First-principles data

Crystal & System & Method & Remark & Result \\
\hline
HCOOH* → HCOO* + H* on Ru(10-15) precovered with 0.6 cymene nm⁻² & 1.69 nm² cell, cymene: p-cymene & RPBE//rev-vdW-DF2 & not checked against measurements; an adsorbed state may be short-lived; the search may have missed a lower arrangement of the layer & Δ_rE for separately adsorbed species -1.31 eV \\
the reaction H2* → 2 H* on Ir(111) precovered with 2.5 Me-amd per nm² & 1.61 nm² cell, Me-amd: N,N'-dimethylacetamidinate & optB88-vdW//rev-vdW-DF2 & not checked against measurements & Δ_rE for separately adsorbed species -0.78 eV \\
otherwise uncovered (110) surface of InAs & reaction C2H5* → H* + C2H4(g) (β-hydride elimination; the group's β H atom goes to a surface As atom that is three or more bonds from its site) at two bonded surface atoms (In-C2H5 and bare As), surface cell area 1.57 nm² & HSE06-D3(BJ)//r2SCAN+rVV10 & not checked against measurements; its electronic state is in doubt; the initial surface has a lower form & ΔE_rxn (separated products) 0.80 eV; reaction energy to the adsorbed products, before desorption 0.22 eV \\
reaction Pt(CH3)3(Cp)* + O* → Pt(CH2)(CH3)2(Cp)* + OH* on Pt(111) & - & r2SCAN+rVV10//rev-vdW-DF2 & this method puts whole depositions too far uphill; an adsorbate's ring lies on the surface, and has nearly left its metal & Δ_rE for separately adsorbed species -1.79 eV \\
SiHCH3* → CH3* + SiH* on Co/Si-terminated CoSi2(110) & - & r2SCAN+rVV10//rev-vdW-DF2 & not checked against measurements & Δ_rE for separately adsorbed species -0.13 eV \\
reaction MoBr* + H* → Mo* + HBr* on Si-terminated hexagonal MoSi2(10-11) & - & RPBE//rev-vdW-DF2 & this method puts whole depositions too far uphill & Δ_rE for separately adsorbed species 2.28 eV \\
H-covered Si(110) & reaction H* + H* → H2(g) (recombinative desorption) at two top atoms that face each other across a trough (Si-H and Ge-H), surface cell area 1.25 nm² & RPBE//r2SCAN+rVV10 & not checked against measurements & ΔE_rxn (separated products) 1.73 eV; reaction energy to the adsorbed products, before desorption 1.74 eV; desorption energy of the gas-phase product 0.00 eV \\
otherwise uncovered (10-10) surface of InN & reaction CH3* + H* → CH2* + H2(g) (elimination from an adsorbed fragment; the group's H leaves with the other site's H, and its C atom bonds to that site) at two bonded surface atoms (In-CH3 and N-H), surface cell area 1.61 nm² & HSE06-D3(BJ)//r2SCAN+rVV10 & not checked against measurements; other bonds change too & ΔE_rxn (separated products) 2.37 eV; reaction energy to the adsorbed products, before desorption 2.26 eV; desorption energy of the gas-phase product 0.11 eV \\
dissociation step *WO(C2H5)F3 → *WOF3 + *C2H5 on the (110) facet of W & - & rev-vdW-DF2 & this method puts whole depositions too far uphill & Δ_rE for separately adsorbed species -0.98 eV \\
amorphous Al2SiO5 & reaction Si-O + HCl → Si-Cl + H-O of one molecule with one Si-O bond, at one 1.63 Å bond picked as typical, with the attacked Si bonded to 4 O, and the leaving O to 2 Si at an angle of 137° to the bond & r2SCAN on r2SCAN+rVV10 geometries & the same calculation in r2SCAN+rVV10 missed its lab check on reaction energies; a learned potential made the glass; other bonds change too; the search is unsure in glasses with a metal; includes a lasting rearrangement of the glass & energy of the product minus that of the free molecule plus the empty glass 1.63 eV \\
clean Sc2O3(111) surface of the bixbyite phase & ligand transfer O* + SOCl2 → O-SOCl* + Cl*, which hands Cl to a top Sc atom (originally bonded to 5 O), surface unit cell of 1.67 nm² & RPBE//r2SCAN+rVV10 & not checked against measurements; the ligand ends on another atom & energy of reaction, separated reactants to product -1.79 eV; lowest reaction energy found among the sites, separated reactants to product -1.97 eV \\
reaction Al(N(CH3)2)2(iPr-amd)* → Al(N(CH3)2)(iPr-amd)* + N(CH3)2* on Al-terminated NiAl(100) & iPr-amd: N,N'-diisopropylacetamidinate & RPBE//rev-vdW-DF2 & this method puts whole depositions too far uphill & Δ_rE for separately adsorbed species -0.93 eV \\
amorphous HfAl2O5 & reaction Hf-O + HCl → Hf-Cl + H-O of one molecule with one Hf-O bond, mean over 3 typical bonds & r2SCAN on r2SCAN+rVV10 geometries & the same calculation in r2SCAN+rVV10 missed its lab check on reaction energies; a learned potential made the glass; the search is unsure in glasses with a metal; many such bonds gave no path; at some sites the attacked bond doesn't fully break & energy of the product minus that of the free molecule plus the empty glass 2.00 eV \\
Ge(100)-(2×1), with one F on each dimer atom & etch step (*Ge)GeF3 + F2(g) → *GeF + GeF4(g) (F2 breaking the last Ge-Ge back bond; once the site has reacted with 2 F2), 1.28 nm² cell & HSE06-D3(BJ)//r2SCAN+rVV10 & not checked against measurements; may include the relief of strain in an etched pit & ΔE (separated reactants → separated products) -5.25 eV \\
3C-SiC(001)-2×1, otherwise covered with H & reaction NH2* → NH* + H* (decomposition of an adsorbed fragment; the group's H moves to a surface Si atom that is bonded to its site) at the two atoms of one dimer (Si-NH2 and bare Si), surface cell area 1.52 nm² & rev-vdW-DF2//r2SCAN+rVV10 & not checked against measurements; other bonds change too; the reference surface relaxed to a lower form & reaction energy 1.76 eV \\
the reaction cyclo[CCHCH(O)CHCH]* → cyclo[CCCHCH(O)CH]* + H* on Rh(100) & - & rev-vdW-DF2 & not checked against measurements & Δ_rE for separately adsorbed species 0.12 eV \\